Computed values

Q: What does DFT-HSE06 give for neutral indium on the aluminum site in monoclinic ordered In0.75Al0.25Sb (Pm) (32-atom cell, from the pure elements) (remark: doubtful: it includes the strain energy of another functional's geometry)?
A: The formation energy E_f is 0.04 eV.

Task: estimate the DFT-PBEsol result for a neutral Rh vacancy in CrIr2Rh (I-4m2) (32-atom cell, from the pure elements).
Answer: formation energy E_f 2.91 eV

Q: What does PET-OMat-S (machine-learned potential) give for a neutral missing silicon atom in tetragonal W2Si (I4/mcm) (24-atom cell, Si-rich)?
A: The formation energy E_f is 1.77 eV.

Q: What does DFT-r2SCAN give for a neutral Pd interstitial in Pd12Sn3Bi (P4/mmm) (32-atom cell, from the pure elements) (remark: doubtful)?
A: The formation energy E_f is 3.66 eV.